When tetragonal TaRu2Al5 (I4/mmm) (at p = 6 GPa) is calculated with optB86b-vdW, the near-Fermi-level density of states (DOS, window half-width ≈ 0.2 eV) is 0.640 states/eV per atom.
We ran rev-vdW-DF2 on triclinic GaS2 (P-1) and found that its Hill shear modulus is 14.39 GPa, its Hill-averaged Young's modulus is 35.70 GPa and its Poisson's ratio (Hill) is 0.240.